Crystal & Space group & Case & Functional & Remark & Energy relative to the Pnma phase [meV/atom] \\
\hline
TlPbBr$_{3}$ & I4/mcm, no. 140 & - & LAK & doubtful: it includes the strain energy of another functional's geometry & 49.74 \\
CsPbBr$_{3}$ & R$\bar{3}$c, no. 167 & - & SevenNet-0 (machine-learned potential) & - & 8.45 \\
ZrGe & P6$_{3}$/mmc, no. 194 & initial structure: wurtzite & PET-OMAD-S (machine-learned potential) & - & 591.6 \\
CSe$_{2}$ & P4$_{2}$/mnm, no. 136 & - & LAK & doubtful: it includes the strain energy of another functional's geometry & 19.96 \\
HfNiGe & P21/m & - & DFT (PBEsol) & - & 4.08 \\
CdI2-type HfSe$_{2}$ & - & - & MS2 & doubtful: it includes the strain energy of another functional's geometry & -200.3 \\
CO$_{2}$ & P4$_{2}$/mnm, no. 136 & - & rVV10 & - & -4.26 \\
MoCoSi & F-43m & - & revTPSS & doubtful: it includes the strain energy of another functional's geometry & 385.0 \\
HgO & F$\bar{4}$3m, no. 216 & - & HSE06+D3(BJ) & doubtful: it includes the strain energy of another functional's geometry & 153.7 \\
BiSF & P63mc & - & rSCAN & doubtful: it includes the strain energy of another functional's geometry & 47.17 \\
LiVPO$_{5}$ & Aem2, no. 39 & - & PET-OMat-S+D3(BJ) (machine-learned potential) & - & 44.98 \\
SnBr$_{2}$ & P4$_{2}$/mnm, no. 136 & - & revTPSS & doubtful: it includes the strain energy of another functional's geometry & 31.34 \\
BaAu & Pm$\bar{3}$m, no. 221 & - & WC & doubtful: it includes the strain energy of another functional's geometry & 33.73 \\
WN & P6$_{3}$mc, no. 186 & - & LDA (VWN) & doubtful: it includes the strain energy of another functional's geometry & 189.4 \\
TiPdSi & P$\bar{6}$2m, no. 189 & - & LDA (VWN) & doubtful: it includes the strain energy of another functional's geometry & 38.35 \\
TiPdGe & P$\bar{6}$m2, no. 187 & - & OFR2 & doubtful: it includes the strain energy of another functional's geometry & 78.13 \\
CaCd & Fd$\bar{3}$m, no. 227 & - & WC & doubtful: it includes the strain energy of another functional's geometry & 60.01 \\
ZrRuSi & P4/nmm, no. 129 & - & LAK & doubtful: it includes the strain energy of another functional's geometry & 144.6 \\
zinc blende VS & - & - & LDA (VWN) & doubtful: it includes the strain energy of another functional's geometry & 584.9 \\
Bi & Pnma & started as P21/m & PBEsol+D3(BJ) & doubtful: it includes the strain energy of another functional's geometry & -0.06 \\
HfSi & F-43m & - & RPA@r²SCAN & - & 1338 \\
ZrAuSn & P6$_{3}$/mmc, no. 194 & - & revTPSS & doubtful: it includes the strain energy of another functional's geometry & 12.82 \\
USb2 & P4/nmm & - & HSE06 hybrid DFT & not the ground state; doubtful: it includes the strain energy of another functional's geometry & 19.41 \\
NaTi2O4 & Fd-3m & - & SevenNet-l3i5 (machine-learned potential) & - & 10.91 \\
SnCl2 & P-3m1 & - & rev-vdW-DF2 & - & 70.32 \\